Simulation summary

When a Cl_Ni substitutional defect at the Σ5 (310)[001] symmetric tilt GB in NiSi₂ (fluorite) (replacing Ni at the most open boundary site, coverage of one solute atom per 0.92 nm²) is calculated with r²SCAN (remark: not checked against measurements; the solute relaxes over 1 Å off that site), the solute segregation energy, referenced to a substitutional site in bulk NiSi₂ (negative values favour segregation) is -3.21 eV.